{"compound": "orthorhombic W6PCl17", "space_group": "Imm2, #44", "method": "r2SCAN+rVV10", "unit cell dimension a [Å]": 6.759, "lattice constant b [Å]": 15.75, "lattice parameter c [Å]": 10.07}
{"compound": "tetragonal GaAuMg2Sr(100) slab", "space_group": "I4mm, #107", "system": "8.9-Å-thick slab", "method": "r²SCAN", "specific surface energy [J m⁻²]": 0.9}
{"compound": "TlF", "system": "(010) slab, ≈9 Å thick, Tl → K substitution at the outermost Tl sites", "method": "HSE06", "calculated bandgap energy [eV]": 4.5}
{"compound": "rhombohedral Ru3WGe4", "space_group": "R3, #146", "system": "neutral W monovacancy, 32-atom supercell, referenced to the pure elements", "method": "PBEsol", "E_form [eV]": -0.3}
{"compound": "tetragonal SnAlTi2", "space_group": "P4/mmm, #123", "system": "neutral Al monovacancy, 32-atom supercell", "method": "r²SCAN", "average outward breathing displacement of the defect's nearest neighbours [Å]": -0.013, "max. displacement of host atoms [Å]": 0.066}
{"compound": "hexagonal Zn3CuSc3Si2(10-10) slab", "space_group": "P-62m, #189", "system": "16.6-Å-thick slab", "method": "r²SCAN", "average nearest-neighbour interatomic distance [Å]": 2.573, "film thickness t from the outermost nuclear positions [Å]": 15.60, "min. internuclear distance [Å]": 2.490}
{"compound": "InAl3As4", "space_group": "P3m1", "system": "(11-20) surface, 8.2 Å film", "method": "HLE16", "ionization energy [eV]": 6.6}
{"compound": "trigonal Sn2InAg5Au4", "space_group": "P3m1, #156", "system": "neutral antisite Ag on the In sublattice, 48-atom supercell, referenced to the pure elements", "method": "r²SCAN", "remark": "doubtful", "E_form [eV]": -0.2}